First-principles data

| Compound | Symmetry | System | experimental value | Method | Remark | Result |
|---|---|---|---|---|---|---|
| F2SZr | P4/mmm, No. 123 | - | - | PET-OMAD-S (machine-learned potential) | - | polycrystalline shear modulus in the Voigt-Reuss-Hill approximation 41.10 GPa; isotropic Young's modulus in the Voigt–Reuss–Hill (VRH) scheme 107.2 GPa; elastic modulus C11 220.9 GPa; elastic modulus C12 10.57 GPa; elastic modulus C13 14.11 GPa; elastic modulus C33 317.2 GPa |
| Mo2N3Ti | P2/m, No. 10 | - | - | PET-OMAD-S (machine-learned potential) | - | polycrystalline shear modulus in the Voigt-Reuss-Hill approximation 74.90 GPa; isotropic Young's modulus in the Voigt–Reuss–Hill (VRH) scheme 207.2 GPa; ν (Hill average) 0.383; vL (polycrystal) 7.009 km/s; polycrystalline shear wave velocity 3.051 km/s; elastic Debye temperature θD 481.1 K |
| diamond-cubic germanium | - | - | shear modulus = 54.8 GPa, Young's modulus = 128 GPa, C11 = 124 GPa (diamond, 298 K, ultrasound), C12 = 48.26 GPa, C44 = 68.3 GPa (single crystal, 300 K) | rSCAN | - | polycrystalline shear modulus in the Voigt-Reuss-Hill approximation 54.61 GPa; isotropic Young's modulus in the Voigt–Reuss–Hill (VRH) scheme 130.7 GPa; elastic modulus C11 126.1 GPa; elastic modulus C12 44.83 GPa; elastic modulus C44 66.56 GPa |
| Al2InSb3 | P3m1, No. 156 | - | - | r2SCAN | - | polycrystalline shear modulus in the Voigt-Reuss-Hill approximation 28.65 GPa; isotropic Young's modulus in the Voigt–Reuss–Hill (VRH) scheme 72.51 GPa; elastic modulus C11 94.45 GPa; elastic modulus C12 32.54 GPa; elastic modulus C13 27.02 GPa |
| BCoPd | Ima2, No. 46 | - | - | MACE-MPA-0 (machine-learned potential) | - | polycrystalline shear modulus in the Voigt-Reuss-Hill approximation 53.98 GPa; isotropic Young's modulus in the Voigt–Reuss–Hill (VRH) scheme 149.1 GPa; ν (Hill average) 0.381; vL (polycrystal) 5.450 km/s; polycrystalline shear wave velocity 2.393 km/s; elastic Debye temperature θD 369.1 K |
| In3LaSi2 | P6/mmm, No. 191 | - | - | PET-OMAD-S (machine-learned potential) | - | polycrystalline shear modulus in the Voigt-Reuss-Hill approximation 5.44 GPa; isotropic Young's modulus in the Voigt–Reuss–Hill (VRH) scheme 15.82 GPa; elastic modulus C11 62.05 GPa; elastic modulus C12 57.89 GPa; elastic modulus C13 49.10 GPa; elastic modulus C33 94.68 GPa |
| Cd2N2Ni3Pd3 | P4mm, No. 99 | - | - | MACE-MPA-0 (machine-learned potential) | doubtful: it relaxed to a cell whose proportions differ from the given one's by over 8% | polycrystalline shear modulus in the Voigt-Reuss-Hill approximation 34.08 GPa; isotropic Young's modulus in the Voigt–Reuss–Hill (VRH) scheme 94.85 GPa; elastic modulus C11 191.5 GPa; elastic modulus C12 114.8 GPa; elastic modulus C13 131.4 GPa; elastic modulus C33 174.6 GPa |
| InPd3 | Pm-3m, No. 221 | - | - | PET-OMAD-S (machine-learned potential) | - | polycrystalline shear modulus in the Voigt-Reuss-Hill approximation 42.72 GPa; isotropic Young's modulus in the Voigt–Reuss–Hill (VRH) scheme 117.5 GPa; total energy with respect to the I4/mmm structure (form 1) 11.07 meV/atom; ν (Hill average) 0.375; vL (polycrystal) 4.306 km/s; polycrystalline shear wave velocity 1.925 km/s |
| HgMn3STe3 | P3m1, No. 156 | - | - | PET-OMat-S (machine-learned potential) | - | polycrystalline shear modulus in the Voigt-Reuss-Hill approximation 10.46 GPa; isotropic Young's modulus in the Voigt–Reuss–Hill (VRH) scheme 28.46 GPa; elastic modulus C11 46.45 GPa; elastic modulus C12 24.77 GPa; elastic modulus C13 27.97 GPa; elastic modulus C33 51.63 GPa |
| ordered Ba0.5Ca0.5ZrO3 | P4/mmm, No. 123 | lattice parameters set to BaSrZr2O6 values | - | SevenNet-l3i5 (machine-learned potential) | - | polycrystalline shear modulus in the Voigt-Reuss-Hill approximation 71.01 GPa; isotropic Young's modulus in the Voigt–Reuss–Hill (VRH) scheme 183.1 GPa; elastic modulus C11 288.7 GPa; elastic modulus C12 76.81 GPa; elastic modulus C13 70.88 GPa; elastic modulus C33 290.9 GPa |
| ordered Zr0.5Ti0.5N | P4/mmm, No. 123 | - | - | SevenNet-0 (machine-learned potential) | - | polycrystalline shear modulus in the Voigt-Reuss-Hill approximation 115.0 GPa; isotropic Young's modulus in the Voigt–Reuss–Hill (VRH) scheme 302.1 GPa; elastic modulus C11 417.8 GPa; elastic modulus C12 272.2 GPa; elastic modulus C13 125.4 GPa; elastic modulus C33 550.5 GPa |
| CuHf2Ni | Amm2, No. 38 | - | - | PET-OMat-S (machine-learned potential) | - | polycrystalline shear modulus in the Voigt-Reuss-Hill approximation 39.29 GPa; isotropic Young's modulus in the Voigt–Reuss–Hill (VRH) scheme 107.5 GPa; ν (Hill average) 0.369; vL (polycrystal) 3.974 km/s; polycrystalline shear wave velocity 1.813 km/s; elastic Debye temperature θD 238.3 K |
| CuInO4Sc2 | P-6m2, No. 187 | lattice parameters set to InCuGa2O4 values | - | r2SCAN | - | polycrystalline shear modulus in the Voigt-Reuss-Hill approximation 43.62 GPa; isotropic Young's modulus in the Voigt–Reuss–Hill (VRH) scheme 123.2 GPa; elastic modulus C11 339.0 GPa; elastic modulus C12 145.0 GPa; elastic modulus C13 153.6 GPa; elastic modulus C33 564.4 GPa |
| B1 zinc monoxide | - | - | ZnO (P63mc): Young's modulus = 123.5 GPa (polycrystal, 298 K); ZnO (wurtzite, P63mc): shear modulus = 46 GPa (single crystal, average computed from measured stiffnesses) | PBE | - | polycrystalline shear modulus in the Voigt-Reuss-Hill approximation 59.91 GPa; isotropic Young's modulus in the Voigt–Reuss–Hill (VRH) scheme 160.1 GPa; elastic modulus C11 214.9 GPa; elastic modulus C12 137.3 GPa; elastic modulus C44 80.20 GPa |
| Li4AgCuBi2 | R3m | - | - | PET-OMat-S (machine-learned potential) | - | polycrystalline shear modulus in the Voigt-Reuss-Hill approximation 14.58 GPa; isotropic Young's modulus in the Voigt–Reuss–Hill (VRH) scheme 39.16 GPa; elastic modulus C11 75.42 GPa; elastic modulus C12 29.50 GPa; elastic modulus C13 18.70 GPa; elastic modulus C33 89.07 GPa |
| CoGePt5Si5 | Pm, No. 6 | - | - | MACE-MPA-0 (machine-learned potential) | - | polycrystalline shear modulus in the Voigt-Reuss-Hill approximation 62.13 GPa; isotropic Young's modulus in the Voigt–Reuss–Hill (VRH) scheme 168.1 GPa |